Calculated properties

[the mean of r2SCAN and BEEF-vdW] atomic oxygen on the W(110) surface following a 3 L O2 exposure at 350 K: adsorption energy of the last O atoms added = -4.08 eV, average adsorption energy per O atom = -4.13 eV
[r2SCAN (VASP)] O adlayer formed by exposing a monolayer of Pt on Ru(0001) to 1 langmuir of O2 at 350 K: adsorption energy of the last O atoms added = -0.43 eV, average adsorption energy per O atom = -0.371 eV
[BEEF-vdW (VASP)] O adlayer formed by exposing a monolayer of Pd on Au(111) to 3 langmuir of O2 at 200 K: adsorption energy of the last O atoms added = -1.19 eV, average adsorption energy per O atom = -1.16 eV
[PET-MAD (a learned potential)] atomic oxygen on the V(110) surface following a 300 L O2 exposure at 700 K: adsorption energy of the last O atoms added = -3.83 eV, average adsorption energy per O atom = -5.50 eV
[the mean of r2SCAN and BEEF-vdW] oxygen on Ru(0001), after 1.5 L of O2 at 200 K: adsorption energy of the last O atoms added = -2.26 eV, average adsorption energy per O atom = -2.57 eV
[the mean of r2SCAN and BEEF-vdW] atomic oxygen on the Pt(111) surface following a 300 L O2 exposure at 600 K (remark: a saddle wasn't confirmed): adsorption energy of the last O atoms added = -1.08 eV, average adsorption energy per O atom = -1.07 eV
[the mean of r2SCAN and BEEF-vdW] O adlayer formed by exposing a monolayer of Pt on Ir(111) to 3 langmuir of O2 at 400 K: adsorption energy of the last O atoms added = -0.636 eV, average adsorption energy per O atom = -0.567 eV